## orthorhombic lanthanum magnesium titanate (space group Pmma)
r2SCAN results
D_calc: 6.08 g/cm³
energy relative to competing phases: 28 meV per atom
crystal binding energy relative to isolated atoms: 6.67 eV/atom

## vacancy-ordered double perovskite Rb2PdCl6 (space group Fm-3m)
r2SCAN+rVV10 results
D_calc: 3.47 g/cm³
crystal binding energy relative to isolated atoms: 3.05 eV/atom

## Cs2W2O7 (space group R-3m)
r2SCAN+rVV10 results
D_calc: 4.08 g/cm³
energy relative to competing phases: 222 meV per atom
crystal binding energy relative to isolated atoms: 5.69 eV/atom

## KInCl4 (space group Cmcm)
r2SCAN results
D_calc: 2.45 g/cm³
crystal binding energy relative to isolated atoms: 3.08 eV/atom

## tetragonal Pd2Al3Ge4 (space group I4/mmm)
PBEsol results
D_calc: 6.61 g/cm³
electronic DOS g(EF): 0.32 per eV per atom

## VCoB (space group Pnma)
r2SCAN results
D_calc: 7.16 g/cm³
energy relative to competing phases: 103 meV per atom
crystal binding energy relative to isolated atoms: 5.70 eV/atom
electronic DOS g(EF): 0.76 per eV per atom

## tetragonal TaReO6 (space group P4)
r2SCAN results
D_calc: 6.98 g/cm³
crystal binding energy relative to isolated atoms: 6.33 eV/atom

## trigonal Cs3Sb2I6Cl3 (space group P3m1)
r2SCAN+rVV10 results
D_calc: 4.23 g/cm³
crystal binding energy relative to isolated atoms: 2.71 eV/atom

## tetragonal MgNi2Be2 (space group I4/mmm)
r2SCAN results
D_calc: 4.62 g/cm³
crystal binding energy relative to isolated atoms: 3.83 eV/atom
electronic DOS g(EF): 0.185 per eV per atom

## orthorhombic CsU2Se6 (space group Immm)
r2SCAN+rVV10 results
D_calc: 6.83 g/cm³
energy relative to competing phases: -21 meV per atom
crystal binding energy relative to isolated atoms: 4.60 eV/atom
electronic DOS g(EF): 0.14 per eV per atom

## tetragonal thallium indium ditelluride
r2SCAN results
D_calc: 6.99 g/cm³
energy relative to competing phases: -75 meV per atom
crystal binding energy relative to isolated atoms: 2.75 eV/atom

## KAgCl2 (space group Pmn21)
r2SCAN results
D_calc: 3.47 g/cm³
energy relative to competing phases: 26 meV per atom
crystal binding energy relative to isolated atoms: 2.99 eV/atom

## hexagonal zirconium monotelluride (space group P-6m2)
r2SCAN+D4 results
D_calc: 7.55 g/cm³
energy relative to competing phases: -41 meV per atom
electronic DOS g(EF): 0.12 per eV per atom

## hexagonal RaNiO3 (space group P63/mmc)
r2SCAN+U results
D_calc: 7.90 g/cm³
energy relative to competing phases: -83 meV per atom

## monoclinic Li2Si6O13 (space group C2)
r2SCAN+rVV10 results
D_calc: 2.40 g/cm³
crystal binding energy relative to isolated atoms: 6.23 eV/atom

## cubic SrGe3 (space group Pm-3m)
r2SCAN results
D_calc: 5.71 g/cm³
energy relative to competing phases: 348 meV per atom
crystal binding energy relative to isolated atoms: 3.44 eV/atom
electronic DOS g(EF): 0.17 per eV per atom